Calculations on the Σ51 (551)[1-10] symmetric tilt grain boundary in fcc Cu with LAK + Landauer transport (remark: the same calculation in r2SCAN missed its lab check) yield a RA product of 0.125 fΩ m², a mean electron reflection probability of 12.7 % and a ballistic Landauer conductance per unit area of 1.016 ×10¹⁵ S/m².
With HSE06, we obtain for In at a substitutional site (In_C) in diamond (C) (most stable configuration of each charge state) a (+/0) defect level above the top of the valence band of 0.71 eV, a d(E_T − E_V)/dp, +1/0 level of 1 meV/GPa and a pressure coefficient of the energy separation from the (+1/0) level up to the CBM of 4 meV/GPa.
Calculations on the reaction SiH2* → SiH* + H* (decomposition of an adsorbed fragment; the group's H moves to a surface Si atom that is two bonds from its site) bridging the two atoms of one dimer (Si and Si) on otherwise clean Si(001)-2×1 in which one Ge atom sits in the nearest like top site that has no bond to the site (surface supercell of 2.36 nm²) with transition-state theory on rev-vdW-DF2//r2SCAN+rVV10 (remark: r2SCAN+rVV10 missed its lab check on barriers; the path was followed in a higher electronic state) yield a log10 of k in 1/s for the activated step at a temperature of 400 °C of 6.0, a log10 of k in 1/s for the activated step at a temperature of 600 °C of 7.6, a log10 of k in 1/s for the activated step at a temperature of 800 °C of 8.6 and a log10 of k in 1/s for the activated step at a temperature of 1000 °C of 9.3.
Calculations on polar o-ZrO2 co-doped on the cation sublattice with Sc (9.38%) and V (9.38%) (zero stress, one Zr26Sc3V3O64 special quasirandom structure (SQS)) with r²SCAN (remark: not checked against measurements) yield a B_H of 164 GPa and a Hill shear modulus, G_H of 63 GPa.
With LAK on r2SCAN geometries, we obtain for an O atom (neighbours In at 2.10 Å (which has 6 O), Zn at 2.11 Å (5 O), In at 2.12 Å (6 O), In at 2.23 Å (4 O); 2.9 Å from the defect) at an O vacancy (charge +1; the missing O was bonded to 2 In and 1 Zn; nearest metals Zn at 2.0 Å, In at 2.0 Å, In at 2.0 Å, In at 3.6 Å and Zn at 3.6 Å) in amorphous oxide of In and Zn in the atomic ratio 2:1 (remark: not checked against measurements; a learned potential made the glass; the structure isn't a minimum in HSE06; it may ionize in a larger cell; this form is never the stable one in HSE06) a Fermi contact coupling A_iso of ¹⁷O of -76.0 MHz, a smallest-magnitude principal component of the oxygen-17 hyperfine interaction of -63.0 MHz, an intermediate-magnitude principal value of the ¹⁷O hyperfine tensor of -63.0 MHz and a ¹⁷O hyperfine principal value (largest in magnitude) of -101 MHz.
With r²SCAN, we obtain for an O atom (bonded to 2 In and 1 Zn; to 3 In and 1 Ga without the defect; 1.69 Å from the defect) at an O vacancy holding two H (charge +2; as one H on metal and a hydroxyl; the missing O was bonded to 1 In, 1 Ga and 1 Zn; nearest metals Ga at 1.8 Å, Zn at 2.1 Å, In at 2.1 Å, Ga at 3.0 Å and Zn at 3.6 Å) in amorphous InGaZnO_x (In/Ga/Zn molar ratio 2/1/1) (remark: not checked against measurements; a learned potential made the glass; includes a lasting rearrangement of the glass; without the cell's charged background, about 0.2 eV higher per unit of positive charge; with the core hole its sign may differ) an O 1s binding energy shift without final-state effects, relative to the O average in the defect-free film of 0.19 eV and an initial-state contribution to the O 1s binding energy shift, referenced to the same atom with no defect present of -0.04 eV.
With r2SCAN + transition-state theory with r2SCAN vibrations, we obtain for the Si adatom on the Si-terminated (011) surface of MnP-type NiSi (ideal surface with the energetically preferred termination) (remark: this method missed its lab check on pure metals' adatoms) a lg D_defect (D in cm²/s, 300 °C, along [100]) of -8.2, a log10 of the surface diffusion coefficient for mass transport times layer thickness, δD_s in cm³/s, at 100 °C along [100] for the stoichiometric crystal of -20.6, a log10 of the surface diffusion coefficient for mass transport times layer thickness, δD_s in cm³/s, at 300 °C along [100] for the stoichiometric crystal of -16.5 and a log10 of the surface diffusion coefficient for mass transport times layer thickness, δD_s in cm³/s, at 400 °C along [100] for the stoichiometric crystal of -15.3.
Calculations on an O atom (bonded to 1 In and 3 Zn; 2.85 Å from the defect) at an O vacancy holding one H (charge -1; as H on metal; the missing O was bonded to 4 Zn; nearest metals Zn at 1.3 Å, Zn at 1.7 Å, Zn at 1.7 Å, Zn at 2.8 Å and In at 3.3 Å) in amorphous oxide of In and Zn in the atomic ratio 1:3 with r²SCAN (remark: such values missed their lab check; a learned potential made the glass; it may ionize in a larger cell; metals trap two of the electrons, and in HSE06 such forms are almost never as stable as charge +1; includes a lasting rearrangement of the glass) yield a ¹⁷O quadrupolar coupling constant C_Q of 2.33 MHz and an EFG asymmetry parameter η of 0.41.
With PBEsol on r2SCAN+rVV10 geometries, we obtain for an unsupported 5-cation-layer (111) slab cleaved from ferroelectric o-Hf0.5Zr0.5O2 (Pca21) (P ∥ c, alt. Hf/Zr planes, O swapped for NH on both sides, 4 per side per 45 Å²) (remark: not checked against measurements; sensitive to the arrangement of H) a difference in vacuum energy level, positively poled face minus negatively poled face of -1.55 eV.
Calculations on dissociative electron attachment to gas-phase Fe(OH) giving OH⁻ and Fe with r2SCAN-D4//ωB97X-D3(BJ) (remark: not checked against measurements; a ground state's spin is unsure) yield an E_th (thermochemical, 0 K) of 2.13 eV.
Calculations on a surface Ti atom (bonded to 7 Si, and to N of the adsorbate; 0.1 Å below the adsorbate-free surface's top heavy atom) beside intact adsorbed N2 on bare TiSi2 (001) substrate (C54 phase) (adsorbate coverage of 0.64 per nm²) with r2SCAN+rVV10 (remark: the thin slab distorts; the surface is metastable, as it has a lower form; a bond of the surface opens) yield a smallest bond length d(Ti–Si) of 2.51 angstrom, a longest Ti–Si bond length of 3.10 angstrom and a titanium–nitrogen bond distance to the adsorbate of 2.05 angstrom.
Calculations on C15 KBi2 (after r2SCAN structural relaxation) with HSE06 (remark: without dispersion, so weakly bound layers or chains may lie too far apart) yield an average Fermi velocity of 13.4 ×10⁵ m/s.
Calculations on flake-C13 adsorbed on Mo(321) (flake-C13: three fused rings of six bare carbon atoms, around one that they share) with rev-vdW-DF2 (remark: this method missed its lab check) yield a ΔE_form (ref. CH4(g) and H2(g)) of 16.98 eV.
Calculations on the gas-phase formation of Sc(SiCl3)Cl2 and HCl from ScCl3 and SiHCl3 by silylation with ωB97X-D3(BJ) yield a ΔS_rxn at 298 K and 1 bar of -6.5 J/(mol K) and a reaction zero-point energy change ΔE_ZPE of -7.3 kJ/mol.
With HSE06, we obtain for Cu on Te's site in free-standing monolayer 2H-MoTe2 an equilibrium charge state at midgap of 0.00 e, a stable charge state, max. of 1 e and a minimum stable defect charge q_min of -1 e.
Calculations on the reaction Mo(O2CH)3(g) + e⁻ → Mo(O2CH)2⁺(g) + O2CH(g) + 2e⁻ with PBE0-D3(BJ)//ωB97X-D3(BJ) (remark: not checked against measurements) yield an E_th (thermochemical, 0 K) of 11.87 eV.
Calculations on CH2OH* dissociation to HCHO* + H* at the (10-15) surface of ruthenium with optB88-vdW//rev-vdW-DF2 (remark: the same calculation in rev-vdW-DF2 missed its lab check) yield a transition-state energy relative to the adsorbed reactant of 0.62 eV.
Calculations on the reaction O-H* + SiMe2Cl2 → O-SiMe2Cl* + HCl (SiMe2Cl2 = dichlorodimethylsilane) on amorphous Al2O3 surface with an OH density of 7.2 nm⁻² (supercell area 1.11 nm², p_gas = 10 Pa) with transition-state theory on rev-vdW-DF2//r2SCAN+rVV10 (remark: this method missed its lab check on sticking probabilities; one patch of a glass that a learned potential made; the slab has a lower form) yield an Arrhenius parameter E_a for the rate constant from the adsorbed state at 250 °C of 0.03 eV, a log10 of the surface reaction rate constant relative to the adsorbed state, k in s⁻¹, T = 250 °C of 12.7 and a base-10 logarithm of the reactive sticking coefficient, 250 °C of 0.0.
With r2SCAN-D4/SMD//B3LYP-D4, we obtain for water attack on SiH(SiH3)2-H (a cluster analogue of silicon) with Si–H bond rupture in aqueous media (in neat water with 2 additional explicit waters, direct route without adduct formation) (remark: this method missed its lab check) a complexation free energy at 25 °C (reactant complex minus separated reactants) of 25.2 kJ/mol, an activation free energy ΔG‡ for Si–H scission with Si–O bond formation and 3 H transfers at 25 °C (referenced to infinitely separated reactants) of 119.9 kJ/mol and a ΔG(separated reactants → product complex) at 25 °C of -32.0 kJ/mol.
Calculations on the second transition state in the aqueous cleavage of the Si-N bond of Si(NH2)2F-N(SiH3)2 (a cluster model of silicon nitride) by H3PO4 (3 further explicit waters, etchant at 1 mol/L, associative path; at this point: 2 H transfers) with ωB97M-V/SMD//B3LYP-D4 yield a Si(central)–N(leaving) Wiberg index of 0.77, a partial charge on the central Si from IAO population analysis of 1.82 e and an IAO atomic charge on the departing N atom of -1.31 e.
With PBE0-D3(BJ)//ωB97X-D3(BJ), we obtain for the gas-phase dissociative electron attachment e⁻ + PH2Me → PHMe⁻ + H (remark: not checked against measurements) an E_th (thermochemical, 0 K) of 2.53 eV.
With ωB97X-D3(BJ), we obtain for gaseous CrOCl (name: chlorooxochromium) a R_Cr–O of 1.572 angstrom, a R_Cr–Cl of 2.170 angstrom and a Cl–Cr–O angle of 138 degrees.
With HSE06, we obtain for the Al-F pair (Al_Si–F_O) in quartz (SiO2) [P3221] (charge -1, spin 1/2, about C1 symmetry, nucleus: O with 2 Si at 1.61 to 1.65 Å, 1.65 Å from the atom with the most spin) (remark: this charge is never the stable one) a N_p↑ − N_p↓ in the atom's PAW sphere of 0.075 electrons.
With PBEsol, we obtain for Y-substituted wurtzite Al0.67Sc0.33N (16.7% cation-site substitution) ((0001) epitaxial film, 0% biaxial strain, alloy modeled by one Al24Sc16Y8N48 SQS) (remark: not checked against measurements) a longitudinal bulk acoustic wave velocity along the c axis, open circuit of 7.49 km/s.
With RPBE//r2SCAN+rVV10, we obtain for the reaction Zn(N2H4)* + 2 F* → Zn vacancy + ZnF2(N2H4)(g) at a top Zn atom (originally bonded to 4 F and 1 O) on fluorinated wz-ZnO(10-10), 11.9 F nm⁻² (cell area 1.34 nm²) (remark: not checked against measurements; the surface is metastable, as it has a lower form) an energy cost of releasing the etch product from the surface into the gas phase of 1.15 eV.
With r2SCAN on r2SCAN+rVV10 geometries, we obtain for a Si atom (bonded to 2 H and 2 Cl, and to O of the surface) of intact adsorbed SiH2Cl2 on OH-terminated amorphous InGaZnO4 (6.9 OH nm⁻²) (adsorbate coverage of 0.86 per nm²) (remark: one small patch, and a learned potential made the glass; the surface is metastable, as it has a lower form; at best metastable, as a reacted form is lower) a ground-state Bader charge of Si of 2.78 e, a Q_Bader of Si (final state, incl. core-hole charge) of 2.09 e and a Bader electron gain ΔN of the adsorbate in response to core ionization (overestimates the transferred charge) of 0.26.
With r2SCAN+rVV10, we obtain for yttrium-doped ZrO2 in the polar Pca2_1 phase, Y on 12.5% of cation sites with compensating V_O on 3.12% of O sites ((111) epitaxial film, +2% biaxial strain, alloy modeled by one Zr28Y4O62 SQS) (remark: not checked against measurements; the polar phase is strongly distorted; a more distorted form of the stress-free polar phase is lower; linear only in small fields) a ⟨ε^S⟩, static relative permittivity of 35.5, a static dielectric constant normal to the film at fixed strain of 35.2, a static k value along the long a-axis at fixed strain of 22.2, a static relative permittivity ε_r along the b axis at constant strain of 29.8 and a static dielectric tensor component ε_33 at fixed strain, with 3 along the polar axis c of 54.6.
Calculations on the reaction OH(surface) + 1/2 Br2(g) → Br(surface) + 1/2 O2(g) + 1/2 H2(g) on amorphous HfO2 with 6.7 OH per nm², after replacing 5.0 OH per nm² by Br (1.20 nm² cell) with rev-vdW-DF2//r2SCAN+rVV10 (remark: not checked against measurements; a rebuilt layer, which a real surface needn't reach; one patch of a glass that a learned potential made) yield an average reaction energy from zero to this coverage of 1.75 eV.
Calculations on scandium-doped monoclinic ZrO2, S.G. P21/c, 6.25% cation-site doping, O-site vacancies 1.56% compensating and 3.12% uncompensated (zero stress, one Zr30Sc2O61 special quasirandom structure (SQS)) with r2SCAN+rVV10 (remark: not checked against measurements) yield a B_H of 182 GPa and a Hill shear modulus, G_H of 86 GPa.
Calculations on bare InP(110) (1.47 nm² cell) with r2SCAN+rVV10 yield a vacuum-referenced VBM of the slab's upper half of -5.41 eV and a conduction band minimum of the slab's upper half relative to vacuum of -4.01 eV.
With CCSD(T)//ωB97X-D3(BJ), we obtain for the F⁻ + ZnF⁺ ion-pair channel of gas-phase ZnF2 under electron impact (remark: not checked against measurements) an E_th (thermochemical, 0 K) of 11.24 eV.
Calculations on loss of one H atom from adsorbed CH2OH to the surface, forming HCHO* and H*, on Si-terminated NiSi2(111) with RPBE//rev-vdW-DF2 (remark: not checked against measurements) yield a surface reaction energy ΔE, each adsorbate in its own cell of -0.11 eV.